Lu(OH)3 (space group P6_3, #173) was studied in r2SCAN+D4, where its magnetic moment per atom equals 0.00 μB/atom.
Within r2SCAN, Lu5Ge3 (space group P63/mcm) is found to have a magnetic moment per atom of 0.00 μB/atom.
Ba2CoTaO6 (space group C2/m) was studied in r2SCAN+U, where its magnetic moment per atom equals 0.00 μB/atom.
Within HSE06, YCuMgSeS2 (space group Cmcm) is found to have a magnetic moment per atom of 0.00 μB/atom.
Within r2SCAN+U, Y2NiCrO6 (space group P21/c) is found to have a magnetic moment per atom of 0.00 μB/atom.
Within r2SCAN+rVV10, Sr2ZnO2I2 (space group Cmce) is found to have a magnetic moment per atom of 0.00 μB/atom.
BaCu2Ge2 (space group C2/m, #12) was studied in r2SCAN, where its magnetic moment per atom equals 0.00 μB/atom.
Within r2SCAN+rVV10, K2Os2O3F9 (space group R3) (remark: the magnetic order is undecided) is found to have a magnetic moment per atom of 0.19 μB/atom.
CsAsSO6 (space group Cmcm, #63) was studied in r2SCAN+rVV10, where its magnetic moment per atom equals 0.00 μB/atom.
CuFeBr4 (space group P-42c, #112) was studied in r2SCAN+U+rVV10, where its magnetic moment per atom equals 0.00 μB/atom.
Lu4AsP3 (space group R-3m, #166) was studied in r2SCAN, where its magnetic moment per atom equals 0.00 μB/atom.
BaCuSb (space group P6_3/mmc, #194) was studied in r2SCAN+rVV10, where its magnetic moment per atom equals 0.00 μB/atom.
Within r2SCANh, AgBi2O2Br3 (space group Imm2) is found to have a magnetic moment per atom of 0.00 μB/atom.
Within r2SCAN, Co2MnSe4 (space group Fd-3m, #227) is found to have a magnetic moment per atom of 0.00 μB/atom.
Within PBE, Y2O2BrCl (space group Pmma) is found to have a magnetic moment per atom of 0.00 μB/atom.
Within r2SCAN+U, CrF3 (space group Fddd, #70) is found to have a magnetic moment per atom of 0.00 μB/atom.